Simulation summary

Formula; System; Functional; Remark; Result
monoclinic P21/c Hf0.5Zr0.5O2; lattice-matched to the polar phase's (001) plane under 0% biaxial strain, own minimum-energy orientation, cation disorder from a single Hf16Zr16O64 SQS; r2SCAN+rVV10; not checked against measurements; relative energy with respect to the ferroelectric Pca2_1 film -34.3 meV per formula unit
CF2⁻ formation by gas-phase elimination of atomic O from COF2⁻; -; ωB97M-V//ωB97X-D3(BJ); not checked against measurements; 0 K dissociation energy 6.59 eV
atomic B adlayer on Co(0001); simulation cell of 0.85 nm² in the surface plane; rev-vdW-DF2; "lies above a mixture of thinner and denser layers in rev-vdW-DF2; may be far too high, as forms that rebuild the surface were set aside"; "Φ(θ = 12.9 nm⁻²) 5.25 eV; layer-averaged Bader charge of the adsorbates at a surface density of 12.9 nm⁻² -0.11 e"
H⁺ dissociation from aqueous [Ir(OH)4(H2O)2]⁻ to form [Ir(OH)5(H2O)]²⁻; -; PBE0-D3(BJ)/SMD//B3LYP-D4 with no outer waters and a literature proton hydration energy; "the same calculation in ωB97M-V/SMD missed its lab check; the method's mean absolute error on like measurements is 4.1 log units"; acid dissociation constant (pKa) at 25 °C 16.1
clean molybdenum (110) surface; "reaction Mo(NtBu)2(NMe2)2 → Mo(NtBu)(NMe2)2* + NtBu* (Mo(NtBu)2(NMe2)2 = bis(tert-butylimido)bis(dimethylamido)molybdenum) at a full inhibitor layer of (dimethylamino)trimethylsilane (bound by SiMe3(NMe2) → SiC5H14N* + ½ H2; 2.0 per nm²), lateral cell area: 1.54 nm²"; rev-vdW-DF2//r2SCAN+rVV10; "not checked against measurements; from a constrained structure, not a true saddle; its electronic state is in doubt; the inhibitors move aside, over an unknown barrier"; "transition-state level, with the zero of energy at the separated reactants 3.64 eV; E_a from the adsorbed state 4.72 eV; inhibitor-induced shift in transition-state energy (inhibited minus uninhibited surface, each at its best site) 7.84 eV"
amorphous Ga-Zn oxide (Ga:Zn = 2:1); "H atom (neighbours Ga at 1.58 Å (which has 3 O), Zn at 1.92 Å (3 O); nearest O at 2.53 and 2.62 Å) at an O vacancy holding one H (charge 0; as H on metal; the missing O was bonded to 2 Ga and 1 Zn; nearest metals Ga at 1.9 Å, Ga at 2.0 Å, Zn at 2.1 Å, Ga at 2.6 Å and Zn at 3.1 Å)"; HSE06 on r2SCAN geometries; "a learned potential made the glass; this form is never the stable one in HSE06"; s-like net spin within the atom's PAW radius 0.001 electrons
CH3CH(ads) → CH3(ads) + CH(ads) on NiSi2(111) with Si termination; -; r2SCAN+rVV10//rev-vdW-DF2; not checked against measurements; reaction energy at infinite separation of the adsorbed species -0.07 eV
the reaction Ir(acac)(CO)2* → Ir(CH3C(O)CC(CH3)O)(CO)2* + H* on Ir(211); acac: acetylacetonate; r2SCAN+rVV10//rev-vdW-DF2; the same calculation in rev-vdW-DF2 missed its lab check; "energy barrier for the surface reaction from the adsorbed initial state 1.10 eV; transition-state level on the energy profile, with the gas-phase reactant as zero -3.99 eV"